Computed values

crystal  case  theory  remark  b(⁹¹Zr) (axial hf coupling, A∥ = a + 2b) [MHz]
monoclinic zirconium oxide  vacancy-vacancy pair (V_O–V_O), charge +1, spin 1/2, on the O site with 4 Zr at a mean 2.21 Å and the O site with 3 Zr at a mean 2.09 Å, about C1 symmetry, nucleus: Zr with 7 O at 2.06 to 2.27 Å, 3.41 Å from the atom with the most spin  HSE06  hardly checked against measurements for such a metal; the orbital term is left out, and may be large; the isotropic part lacks core polarization  -0.37